Relaxed structures from a DFT study of dmap adsorbed on Al/Ni-terminated NiAl(110) precovered with 2.4 dmap per nm²

They can include metastable forms and reference structures, such as a clean host or a free molecule. Learned potentials proposed many of the starting structures, and made any amorphous part.

A slab (Al56C20H48N4Ni56O4), relaxed in rev-vdW-DF2 with the first 56 atoms held:
188
Lattice="14.112 0 0 -4.704 11.6418 0 0 0 27.5" pbc="T T F"
Ni 0 0 6
Ni 7.056 0 6
Al 4.704 0.832 6
Al 11.76 0.832 6
Ni 2.352 1.663 6
Ni 9.408 1.663 6
Al 0 2.495 6
Al 7.056 2.495 6
Ni 4.704 3.326 6
Ni 11.76 3.326 6
Al 2.352 4.158 6
Al 9.408 4.158 6
Ni 0 4.989 6
Ni 7.056 4.989 6
Al -2.352 5.821 6
Al 4.704 5.821 6
Ni 2.352 6.652 6
Ni 9.408 6.652 6
Al 0 7.484 6
Al 7.056 7.484 6
Ni -2.352 8.316 6
Ni 4.704 8.316 6
Al 2.352 9.147 6
Al 9.408 9.147 6
Ni 0 9.979 6
Ni 7.056 9.979 6
Al -2.352 10.81 6
Al 4.704 10.81 6
Ni 3.528 0 8.037
Ni 10.584 0 8.037
Al 1.176 0.832 8.037
Al 8.232 0.832 8.037
Ni 5.88 1.663 8.037
Ni 12.936 1.663 8.037
Al 3.528 2.495 8.037
Al 10.584 2.495 8.037
Ni 1.176 3.326 8.037
Ni 8.232 3.326 8.037
Al -1.176 4.158 8.037
Al 5.88 4.158 8.037
Ni 3.528 4.989 8.037
Ni 10.584 4.989 8.037
Al 1.176 5.821 8.037
Al 8.232 5.821 8.037
Ni -1.176 6.652 8.037
Ni 5.88 6.652 8.037
Al 3.528 7.484 8.037
Al 10.584 7.484 8.037
Ni 1.176 8.316 8.037
Ni 8.232 8.316 8.037
Al -1.176 9.147 8.037
Al 5.88 9.147 8.037
Ni -3.528 9.979 8.037
Ni 3.528 9.979 8.037
Al 1.176 10.81 8.037
Al 8.232 10.81 8.037
Ni 7.04 0.007 10.037
Al 4.701 0.831 10.05
Ni 2.361 1.673 10.014
Al 7.058 2.496 10.045
Ni 0.001 5.004 10.025
Al -2.349 5.839 10.049
Al 4.717 5.824 10.027
Ni 9.411 6.656 10.032
Ni 4.693 8.315 10.025
Al 9.39 9.142 10.048
Al -2.373 10.812 10.029
Al 4.689 10.808 10.044
Ni 14.078 0.007 10.087
Al 11.761 0.842 10.089
Ni 9.435 1.673 10.087
Al 0.017 2.511 10.058
Ni 4.722 3.315 10.104
Ni 11.762 3.324 10.109
Al 2.351 4.167 10.055
Al 9.403 4.181 10.051
Ni 7.041 4.971 10.054
Ni 2.342 6.662 10.116
Al -0.004 7.489 10.059
Al 7.046 7.48 10.059
Ni -2.341 8.339 10.071
Al 2.336 9.15 10.071
Ni -0.03 9.969 10.057
Ni 7.057 10 10.095
Ni 5.934 1.625 11.947
Ni 3.614 4.981 11.893
Ni -3.545 9.978 11.925
Ni -1.219 11.606 11.913
Ni 13.057 1.708 11.986
Ni 8.171 3.347 11.965
Ni 1.191 3.381 12.008
Ni 10.605 5.042 11.978
Ni 5.852 6.601 11.991
Ni -1.182 6.72 11.975
Ni 8.22 8.308 11.978
Ni 1.046 8.398 11.98
Ni 3.52 9.976 11.975
Ni 5.833 11.534 11.972
Al 1.215 0.853 12.146
Al 8.241 5.829 12.138
Al 5.85 9.094 12.141
Al 1.159 10.815 12.149
Al 8.207 0.816 12.153
Al 3.473 2.496 12.191
Al 10.486 2.624 12.171
Al -1.139 4.252 12.16
Al 3.538 7.479 12.208
Al 10.558 7.509 12.2
Al 1.184 5.838 12.26
Al 8.26 10.769 12.369
Al 5.904 4.19 12.689
Al -1.247 9.198 12.696
O 11.301 1.476 13.348
O 4.881 2.656 13.498
O 2.175 7.008 13.504
O -1.566 9.386 14.434
N 8.206 10.958 14.626
H 13.49 1.325 14.742
H -3.793 11.217 14.7
H 3.836 0.453 14.8
C 11.359 1.341 14.771
H 8.425 4.486 14.822
H 2.729 5.088 14.837
H 9.782 9.527 14.763
H 6.203 10.265 14.83
H 6.024 1.603 14.851
C 5.102 2.213 14.863
H 6.922 6.365 14.936
H 7.46 9.002 14.851
H 2.986 9.14 14.914
H 7.822 2.833 14.995
N 6.332 4.342 15.011
H -1.87 6.123 15.037
C 2.142 7.148 14.955
H 10.503 0.708 15.077
C 12.679 0.689 15.142
H 1.246 3.349 15.059
H 10.583 5.524 15.059
C 9.548 10.545 15.103
H 10.317 3.193 15.166
H 12.087 3.349 15.151
H 5.188 6.096 15.182
H 1.136 7.518 15.191
H 4.194 7.865 15.168
C 7.212 10.018 15.19
H 3.004 1.945 15.316
C 7.685 3.865 15.345
H -0.647 7.73 15.256
C 3.946 1.382 15.38
C 3.165 8.174 15.41
C 11.253 2.697 15.455
C 6.186 5.736 15.457
C 2.29 5.756 15.596
C 11.322 6.098 15.637
C -1.134 8.677 15.566
C 5.312 3.49 15.657
H 4.365 4.046 15.673
H 0.684 9.855 15.688
N 10.809 7.436 15.88
N 1.004 5.201 16.012
C 1.024 3.749 16.062
H 12.77 0.663 16.248
H 8.854 6.749 16.187
H 9.569 10.593 16.209
H 7.235 10.06 16.297
H 4.125 1.116 16.434
H 0.033 3.381 16.368
H 7.854 3.921 16.439
C -0.131 9.529 16.351
H 2.997 5.801 16.46
C -2.309 8.316 16.483
H 3.09 8.312 16.501
H 11.267 2.586 16.551
H 11.53 5.558 16.593
H 6.328 5.818 16.553
H 5.597 3.266 16.704
C 9.616 7.351 16.704
H -0.635 10.428 16.737
H 1.77 3.355 16.792
H -2.809 9.255 16.773
H 9.203 8.352 16.891
H 0.553 6.851 17.242
H 0.303 8.987 17.207
C 0.589 5.755 17.291
H -1.901 7.864 17.423
H -0.415 5.393 17.55
H 9.82 6.872 17.693
H 1.291 5.472 18.112
